Task: estimate the r2SCAN meta-GGA result for the (010) surface of Li2PbGeS3Se (Cm) (13.8 Å film) (remark: doubtful: it includes the strain energy of another functional's geometry).
Answer: surface energy σ 0.4 J m⁻²

Q: What does r²SCAN+SOC give for Sb_S (site 1 of 6) in NbWMoS6 (P3m1) (substitution level 1/24)?
A: The mean density of states in a window of roughly ±0.4 eV centred on EF is 0.216 states/eV per atom.

Q: What does WC give for the MgBe2P2(11-20) surface (P-3m1) (film thickness 9.1 Å)?
A: The ionization potential is 5.0 eV.

Task: estimate the r2SCAN meta-GGA result for neutral V_Co (site 3 of 3) in Co3Pt (I4/mmm) (calculated in a cell of 32 atoms).
Answer: average outward movement of the atoms coordinating the defect site -0.013 Å and maximum host-atom displacement Δr_max 0.045 Å

Task: estimate the DFT (PBEsol) result for SrSn5 (Immm).
Answer: formation energy from the elements -0.3 eV per atom

Task: estimate the r2SCAN meta-GGA result for the Pb3Sn3SeTe5(110) surface (P2/m) (film thickness 7.7 Å).
Answer: computed E_gap 0.8 eV

Q: What does HISS give for the (110) surface of RhCo4Ga5 (P4/mmm) (4.1 Å film)?
A: The computed E_gap is 0.0 eV.

Q: What does r²SCAN+rVV10 give for MgPb3Sn2Te6 (P-1)?
A: The computed width of the largest electronic gap close to EF is 0.746 eV and the computed gap between the highest occupied and lowest unoccupied levels is 0.746 eV.

Q: What does HSE06 hybrid DFT give for Sb substituting for Ca in Ca4Al6O13 (I-43m) (1 in 8) (remark: doubtful: the run may have ended in a false, metastable or unconverged electronic or spin state)?
A: The computed width of the largest electronic gap close to EF is 2.789 eV, the computed gap between the highest occupied and lowest unoccupied levels is 0.000 eV and the largest on-site spin moment is 0.235 Bohr magnetons.

Q: What does r²SCAN+D3(BJ)-ATM give for neutral S_In (next to 1 Ga and 3 Se) in a sheet of In3GaSe3S (calculated in a cell of 32 atoms) (remark: doubtful)?
A: The CBM depth below vacuum is 5.4 eV.

Q: What does DFT-LDA give for the chalcopyrite CdSnSb2(110) surface (film thickness 18.4 Å) (remark: doubtful: it includes the strain energy of another functional's geometry)?
A: The surface energy σ is 0.6 J m⁻².

Task: estimate the r²SCAN+D3(BJ) result for neutral V_Te in PuNTe (P4/nmm) (vs. pure elements, 24 atoms/cell).
Answer: ΔEf 0.7 eV

Q: What does AM05 give for a (110) slab of MnAu2Zn (~9 Å thick, outermost Au replaced by Ag)?
A: The vacuum work function is 4.3 eV.

Task: estimate the r²SCAN+SOC result for neutral V_Cu (site 2 of 2) in Cu6Zn6In (C2/m) (vs. pure elements, 26 atoms/cell) (remark: doubtful: it includes the strain energy of another functional's geometry).
Answer: ΔEf 0.9 eV

Q: What does DFT (PBEsol) give for Sr_Mo in D019 MoIr3 (substitution level 1/6)?
A: The mean density of states in a window of roughly ±0.4 eV centred on EF is 0.545 states/eV per atom.

Q: What does r2SCAN meta-GGA give for Zn_Au in hcp gold (substitution level 1/36)?
A: The mean density of states in a window of roughly ±0.4 eV centred on EF is 0.294 states/eV per atom.